Simulation summary

Calculations on SiH2I2(ads) → SiH2I(ads) + I(ads) on Ni-terminated δ-Ni2Si(100) (axes b < a < c), Si-precovered at 13.4 nm⁻² (1.05 nm² cell) with rev-vdW-DF2 (remark: the surface itself rearranges; the saddle is mainly another motion than the bond's breaking) yield a d_TS(Si-I), breaking bond of 2.59 angstrom, an imaginary frequency of the transition state (magnitude, rigid slab) of 19 cm^-1, a total net Bader charge of the adsorbed species in the TS geometry of -0.18 e and a zero-point energy correction to the forward activation energy of -0.04 eV.